First-principles data

Q: What does r²SCAN give for an O-on-S substitution (site 10 of 10) in Ta2W3S10 (P1) (substituted fraction x = 1/20)?
A: The density of states within about 0.4 eV of the Fermi energy is 0.275 states/eV per atom.

Q: What does r²SCAN give for a (10-10)-oriented Sc3Rh4Cu surface (R-3m) (film thickness 6.4 Å)?
A: The average nearest-neighbor distance is 2.561 Å, the separation of the film's two opposite outermost atomic planes is 5.329 Å and the minimum distance between any two atoms is 2.425 Å.

Task: estimate the r²SCAN result for ScIr2Co (C2/m).
Answer: total magnetic moment per atom 0.61 μB per atom

Q: What does LDA give for Fe4Ir4Mn4Al3Ga (P-43m) (remark: doubtful)?
A: The E_form is -0.21 eV atom⁻¹.

Q: What does HSE give for a neutral O vacancy (2-fold site) in K2WO3S (C2/m) (28-atom cell)?
A: The computed largest spacing between adjacent energy levels near the Fermi level is 2.749 eV and the computed electronic gap between occupied and empty levels is 2.749 eV.

Q: What does r²SCAN give for Be substituting for Ga (site 2 of 2) in monoclinic Ga2S3 (Cc) (1 in 12) (remark: doubtful)?
A: The total magnetic moment per cell is 0.333 μB and the maximum atom-resolved spin moment is 0.113 μB.

Task: estimate the GGA-PBEsol result for the (11-20) surface of MgB (R-3m) (6.2 Å film).
Answer: computed band gap E_g 0.00 eV

Task: estimate the PBEsol+DMFT result for a neutral C vacancy defect (site 1 of 2) in MoCrC2 (P-3m1) (simulation box of 32 atoms).
Answer: maximum PM-phase persistent d-shell moment 0.319 μB and maximum instantaneous local moment of a d shell 1.946 μB

Q: What does v2-sregTM give for CuP4 (P21/c)?
A: The density of states within about 0.2 eV of the Fermi energy is 0.337 states/eV per atom.

Q: What does SG4 give for a (010)-oriented V3Mo2Ru surface (Cmmm) (film thickness 19.2 Å)?
A: The E_vac − E_F is 4.49 eV.

Task: estimate the GGA-PBEsol result for a Si-on-Ge substitution (site 1 of 3) in La2Ni3AlGe4 (C222) (substituted fraction x = 1/12).
Answer: substitutional energy -0.26 eV

Q: What does GGA-PBEsol give for the (001) surface of Au2GeBi2 (P-1) (9.0 Å film)?
A: The density of states within about 0.2 eV of the Fermi energy is 0.450 states/eV per atom.